{"formula": "CsPO₃", "sg": "Pnma", "xc": "r²SCAN", "mass per unit volume [g cm⁻³]": 3.55, "energy above the lowest-energy combination of other phases [meV per atom]": 13, "cohesion energy [eV/atom]": 4.96}